Simulation summary

At the DFT (r2SCAN) level, a sheet of MoReSe4 (-0.8% uniaxial strain in its plane, at right angles to a shortest lattice vector) shows a density of states within about 0.2 eV of the Fermi energy of 0.458 states/eV per atom.
At the DFT (r2SCAN) level, HfTiSi2 (P21/m) (+2.4% biaxial strain in the (001) plane) shows a density of states within about 0.2 eV of the Fermi energy of 0.264 states/eV per atom and a ⟨σ∥⟩ (tension positive) of 6.618 GPa.